the gas-phase dissociative ionization e⁻ + AlOBr → AlBr + O⁺ + 2 e⁻ by CCSD(T)//ωB97X-D3(BJ) (remark: not checked against measurements) -> thermodynamic threshold (T = 0 K) 17.88 eV
electron-impact fragmentation of AlH3(NH3) gas into the anion AlH3⁻ and the cation NH3⁺ by ωB97M-V//ωB97X-D3(BJ) (remark: not checked against measurements) -> thermodynamic threshold (T = 0 K) 10.98 eV
dissociative electron attachment to gas-phase SnCl2(OH)2 yielding SnCl(OH)2⁻ + Cl by ωB97M-V//ωB97X-D3(BJ) (remark: not checked against measurements) -> thermodynamic threshold (T = 0 K) 0.21 eV
WHCl + H⁺ + 2e⁻ channel in the electron ionization of gas-phase WH2Cl by r2SCAN-D4//ωB97X-D3(BJ) (remark: not checked against measurements) -> thermodynamic threshold (T = 0 K) 16.56 eV